DFT results

Crystal	Symmetry	Case	Theory	Remark	Result
Ga2Se3	I41md	(110) surface, ending in half a plane of Ga2Se2 over Se	r²SCAN+rVV10	-	Se surface-atom displacement along the outward normal, referenced to the slab center -0.14 Å; Ga surface-atom displacement along the outward normal, referenced to the slab center -0.66 Å
fluorite ceria	-	(111) surface, outermost layer O, subsurface Ce	r²SCAN	-	O surface-atom displacement along the outward normal, referenced to the slab center -0.05 Å
RhSc$_5$	No. 12	(100) surface, outermost layer Sc, subsurface Sc and ScRh	r²SCAN	-	Sc surface-atom displacement along the outward normal, referenced to the slab center -0.17 Å
ullmannite-type BiIrS	-	(210) surface, outermost layer Ir, subsurface Bi$_2$S$_2$	r²SCAN	-	Ir surface-atom displacement along the outward normal, referenced to the slab center -1.32 Å
Bi2Te3-type indium(III) telluride	-	(11-26) surface, outermost layer Te, subsurface In and Te	r²SCAN+rVV10	-	Te surface-atom displacement along the outward normal, referenced to the slab center 0.37 Å
Mg2Pd3Cu	P-3m1	(10-10) surface, ending in half a plane of PdCu over MgPd	r²SCAN	-	Pd surface-atom displacement along the outward normal, referenced to the slab center -0.24 Å; Cu surface-atom displacement along the outward normal, referenced to the slab center -0.16 Å
titanium triselenide	No. 11	(100) surface, outermost layer Se, subsurface Se and Ti	r²SCAN+rVV10	-	Se surface-atom displacement along the outward normal, referenced to the slab center 0.12 Å
barite-type barium tetrafluoroberyllate	-	(100) surface, outermost layer Ba, subsurface F	r²SCAN	-	Ba surface-atom displacement along the outward normal, referenced to the slab center -0.29 Å
layered perovskite NaO$_4$TiY	No. 57	(211) surface, outermost layer Na$_2$O, subsurface 2 O	r²SCAN	-	Na surface-atom displacement along the outward normal, referenced to the slab center 0.09 Å; O surface-atom displacement along the outward normal, referenced to the slab center -0.01 Å
La3ONSe2	C2/m	(20-1) surface, ending in O over La	r²SCAN	-	O surface-atom displacement along the outward normal, referenced to the slab center -0.29 Å
double perovskite barium magnesium rhenium oxide	-	(100) surface, outermost layer a half layer of Ba, subsurface O	r²SCAN	-	Ba surface-atom displacement along the outward normal, referenced to the slab center -0.25 Å
MgNi6Si6	P6/mmm	(10-11) surface, ending in half a plane of Mg over Si	r²SCAN	-	Mg surface-atom displacement along the outward normal, referenced to the slab center -0.01 Å
BaP2O6	P212121	(011) surface, ending in BaO over PO2	r²SCAN	-	O surface-atom displacement along the outward normal, referenced to the slab center 0.00 Å; Ba surface-atom displacement along the outward normal, referenced to the slab center -0.48 Å
As$_4$CdIn$_2$Si	No. 121	(102) surface, outermost layer As, subsurface CdIn$_2$SiAs$_2$	r²SCAN+rVV10	-	As surface-atom displacement along the outward normal, referenced to the slab center 0.30 Å
CNbTa	No. 12	(20-1) surface, outermost layer Nb, subsurface C	r²SCAN	-	Nb surface-atom displacement along the outward normal, referenced to the slab center -0.13 Å
TmFe2Si2	I4/mmm	(103) surface, ending in Fe over Si	r²SCAN	-	Fe surface-atom displacement along the outward normal, referenced to the slab center -0.37 Å
Ba3Cu2As4	C2/m	(100) surface, ending in half a plane of Ba over As	r²SCAN+rVV10	-	Ba surface-atom displacement along the outward normal, referenced to the slab center -0.18 Å
O$_8$Ru$_3$Sr$_2$	No. 12	(31-1) surface, outermost layer O, subsurface O and Ru	r²SCAN	-	O surface-atom displacement along the outward normal, referenced to the slab center -0.13 Å
dibarium silicide	No. 62	(100) surface, outermost layer Ba, subsurface Ba and 2 Si	r²SCAN	The ionisation energy lies outside the usual range, so it may be wrong	Ba surface-atom displacement along the outward normal, referenced to the slab center -0.40 Å
As$_2$NiZr$_2$	No. 194	(10-10) surface, outermost layer As (out of Zr$_2$As), subsurface 2 Zr (out of Zr$_2$As) and Ni$_2$As$_2$	r²SCAN	-	As surface-atom displacement along the outward normal, referenced to the slab center -0.07 Å
eitelite C$_2$MgNa$_2$O$_6$	-	(0001) surface, outermost layer Na, subsurface CO$_3$	r²SCAN	-	Na surface-atom displacement along the outward normal, referenced to the slab center -0.43 Å
tantalum disilicide	No. 139	(110) surface, outermost layer TaSi$_2$, subsurface TaSi$_2$	r²SCAN	-	Ta surface-atom displacement along the outward normal, referenced to the slab center -0.03 Å; Si surface-atom displacement along the outward normal, referenced to the slab center -0.04 Å
EuCl2	Pnma	(100) surface, ending in Cl over Cl and 2 Eu	r²SCAN+rVV10	-	Cl surface-atom displacement along the outward normal, referenced to the slab center -0.27 Å
Na2PdO3	C2/m	(131) surface, ending in O over Na2PdO	r²SCAN	-	O surface-atom displacement along the outward normal, referenced to the slab center -0.06 Å